crystal	symmetry	system	theory	remark	average outward breathing displacement of the defect's nearest neighbours [Å]	maximum host-atom displacement [Å]
Mg4Zn3	P6/mmm	neutral magnesium vacancy (VMg) (14-fold site), 42-atom cell	DFT-r2SCAN	-	-0.047	0.220
Sr3Nb2O7	I4/mmm	neutral O vacancy (site 1 of 3), 24-atom cell	DFT-r2SCAN	-	-0.043	0.043
Sr2CaPd4Sb3	P-4m2	neutral Pd vacancy (site 2 of 3), 30-atom cell	DFT-r2SCAN	-	-0.029	0.066
Cu2PtC6N8H6	P-3m1	neutral antisite carbon on the copper sublattice (CCu), 69-atom cell	r2SCAN+D3(BJ)	-	0.079	0.222
Ga2TeSe	P-6m2	neutral tellurium vacancy (VTe), 32-atom cell	rev-vdW-DF2	-	-0.272	0.287
Sn2Ge4SeTe5	P1	neutral tellurium vacancy (VTe) (site 5 of 5), 24-atom cell	DFT-PBEsol	-	-0.469	2.256
Mg2RhGa	P63/mmc	neutral antisite gallium on the rhodium sublattice (GaRh), 32-atom cell	DFT-r2SCAN	-	0.067	0.075
HfCoAl5	P4/mmm	neutral antisite hafnium on the aluminum sublattice (HfAl) (12-fold site), 28-atom cell	DFT-r2SCAN	-	-0.011	0.087
Ge3Si7C2	P3m1	neutral C-on-Si antisite (site 1 of 7), 48-atom cell	DFT-r2SCAN	-	-0.268	0.372
La3Y5S8	R-3m	neutral lanthanum vacancy (VLa), 32-atom cell	DFT-r2SCAN	-	-0.027	0.037
PdAu3In3Sn3	P3m1	neutral tin vacancy (VSn) (4-fold site), 30-atom cell	DFT-r2SCAN	-	0.052	0.205
Ge7SSe2Te4	Cm	neutral antisite germanium on the selenium sublattice (GeSe) (3-fold site), 42-atom cell	DFT-r2SCAN	-	-0.181	0.511
Hg10SSeTe8	P1	neutral mercury vacancy (VHg) (site 2 of 10), 40-atom cell	DFT-r2SCAN	-	-0.106	1.192
Rh2PtAl	I-4m2	neutral rhodium vacancy (VRh) (site 2 of 2), 32-atom cell	DFT-r2SCAN	-	-0.021	0.061
Li4NbFe3O12	P2	neutral antisite iron on the lithium sublattice (FeLi) (site 4 of 4), 40-atom cell	DFT-r2SCAN	not the ground state	-0.081	0.152
La2PdSi3	Fmmm	neutral antisite silicon on the palladium sublattice (SiPd), 24-atom cell	DFT-r2SCAN	-	0.019	0.048
ZnB2CrO6	R-3	neutral B-on-Zn antisite, 40-atom cell	DFT-r2SCAN	-	-0.123	0.411
Zn4SSe2Te	I-4	neutral antisite selenium on the sulfur sublattice (SeS), 32-atom cell	DFT-r2SCAN	-	0.087	0.088
PdNi3GeSi3	R3	neutral nickel vacancy (VNi), 32-atom cell	DFT-r2SCAN	-	-0.038	0.210
VNbO4	Pmma	neutral oxygen vacancy (Vac_O) (next to 2 Nb and 1 V), 24-atom cell	DFT-r2SCAN	-	-0.038	0.141
K2NbRuO6	Fm-3m	neutral Ru vacancy, 40-atom cell	DFT-r2SCAN	-	0.142	0.148
WSnS4	P-3m1	neutral tin vacancy (VSn), 48-atom cell	r2SCAN+D3(BJ)	-	0.015	0.055
Ge3Si5	P-4m2	neutral Si vacancy (next to 4 Si), 32-atom cell	DFT-r2SCAN	-	-0.118	0.147
Ta2VMoC2	P3m1	neutral antisite vanadium on the molybdenum sublattice, 24-atom cell	DFT-r2SCAN	-	-0.037	0.037